* La6Sn3O2 (space group I4/mmm, No. 139), (001) biaxial strain, ε = +2.4%: DFT-r2SCAN density of states within about 0.4 eV of the Fermi level 0.508 states/eV per atom, energy relative to the unstrained cell 11.81 meV/atom, mean in-plane stress, positive in tension 2.627 GPa
* FeRh4In5 (space group P4/mmm, No. 123): LDA (VWN) density of states within about 0.2 eV of the Fermi level 0.686 states/eV per atom, spin polarisation near the Fermi level -35.88 %, largest spin moment on one atom 2.011 μB
* NiOBr (space group Pmmn): rVV10 volume 16.4 Å³ per atom
* Ti3V3C4 (space group P3m1): optPBE-vdW formation energy -0.58 eV per atom
* PbZn7S7Se (space group P3m1, No. 156): SCAN theoretical band gap 0.52 eV
* Nb3Ni4 (space group I4/mmm, No. 139): MACE-MPA-0 (machine-learned potential) volume 14.1 Å³ per atom
* MoCo4Al5 (space group P4/mmm, No. 123), (100) biaxial strain, ε = -3%: MS-PBEl (remark: doubtful: the average over energy may be far from the value at the Fermi level itself, and can even change the other way) density of states within about 0.2 eV of the Fermi level 0.553 states/eV per atom
* V6MnCo (space group Cmmm, No. 65), Cmmm-type ordering: DFT-HSE06 (remark: doubtful: it includes the strain energy of another functional's geometry) energy relative to the P4/mmm order -3.381 meV/atom
* La4Fe4AlGa (space group C2, No. 5): PET-OMat-S (machine-learned potential) lowest optical phonon at the zone centre (negative if imaginary) 59.00 cm⁻¹
* La2Al3LuO9 (space group P3m1, No. 156): DFT-PBEsol volume 11.9 Å³ per atom
* CrIrZn4 (space group C2/m, No. 12): DFT-r2SCAN (remark: not the ground state) longitudinal speed of sound in a polycrystal 4.931 km/s, transverse speed of sound in a polycrystal 2.751 km/s, elastic Debye temperature 380.3 K
* CrVO4-type PVO4 (space group Cmcm), spins up-up-down-down: DFT-PBEsol mean distance to the nearest neighbour 1.607 Å
* Yb2CN2O2 (space group P-3m1): revPBE0 (remark: 4f levels left out) theoretical smallest direct gap 6.223 eV
* InAlPBi (space group P3m1): SCAN+rVV10 formation energy -0.10 eV per atom
* In4N2AsSb (space group Pmm2, No. 25): DFT-PBEsol (remark: without LO-TO splitting) highest zone-center phonon frequency 420 cm⁻¹
* tetra-auricupride (AuCu), (100) biaxial strain, ε = -4.5%: rev-vdW-DF2 density of states within about 0.2 eV of the Fermi level 0.261 states/eV per atom, mean Fermi velocity 11.78 10⁵ m/s, mean in-plane stress, positive in tension -3.499 GPa
* Ir7Hg (space group Fm-3m, No. 225), -1.5% biaxial strain parallel to (111), zero out-of-plane strain: DFT-PBEsol density of states within about 0.2 eV of the Fermi level 0.999 states/eV per atom, energy relative to the unstrained cell 17.72 meV/atom, mean in-plane stress, positive in tension -13.39 GPa
* MgCuSTe (space group P4/mmm, No. 123): DFT-HSE06 density of states within about 0.2 eV of the Fermi level 0.285 states/eV per atom
* HgGeO3 (space group R-3c, No. 167): MACE-MPA-0 (machine-learned potential) shear modulus (Hill average) 77.15 GPa, Young's modulus (Hill average) 200.5 GPa, Poisson's ratio (Hill average) 0.299, longitudinal speed of sound in a polycrystal 5.356 km/s, transverse speed of sound in a polycrystal 2.866 km/s, elastic Debye temperature 424.0 K
* YCo2P2 (space group P4/nmm, No. 129): PET-OMat-S (machine-learned potential) lowest optical phonon at the zone centre (negative if imaginary) 122.5 cm⁻¹
* LaIr2Sn2 (space group I4/mmm): DFT-HSE06 volume 21.8 Å³ per atom
* Ga4Al3N3As4 (space group Imm2, No. 44), (010) biaxial strain, ε = +1%: DFT-PBEsol energy relative to the unstrained cell 1.793 meV/atom, mean in-plane stress, positive in tension 1.802 GPa
* MoFe5 (space group P-62m, No. 189): optB88-vdW density of states within about 0.2 eV of the Fermi level 1.155 states/eV per atom, spin polarisation near the Fermi level -3.52 %, largest spin moment on one atom 0.417 μB
* In2Cu2BiSb (space group P-4m2, No. 115), 2 GPa: DFT-PBEsol volume 21.8 Å³ per atom
* Cr4Fe2AlGa (space group Pmmn, No. 59), (010) biaxial strain, ε = -3%: DFT-PBEsol energy relative to the unstrained cell 33.13 meV/atom, mean in-plane stress, positive in tension -16.55 GPa
* Au6InSn (space group Cmmm): DFT-r2SCAN (remark: doubtful: two programs disagree under PBEsol) refractive index at 193 nm 1.184
* K7AgO4 (space group Imm2): DFT-r2SCAN (remark: doubtful) hole mass (harmonic mean over directions) 4.109 m_e
* B2CS (space group I-42d, No. 122): DFT-r2SCAN hole mass (harmonic mean over directions) 0.326 m_e
* Nb2WCo4Ag (space group Pmmm, No. 47), -1.5% [100] uniaxial strain: DFT-PBEsol theoretical band gap 0.00 eV
* Au5Cu3 (space group I4mm, No. 107), 4 GPa: DFT-r2SCAN lattice constant a 3.982 Å, lattice constant c 15.13 Å, density 16.27 g/cm³, mean distance to the nearest neighbour 2.653 Å, shortest distance from Cu to its first shell of neighbours 2.573 Å, longest distance from Cu to its first shell of neighbours 2.816 Å
* Ga5H9 (space group I4mm, No. 107): r2SCAN+D4 median energy of the optical transitions 5.678 eV
* GaSb (space group Pa-3, No. 205): DFT-r2SCAN volume 26.5 Å³ per atom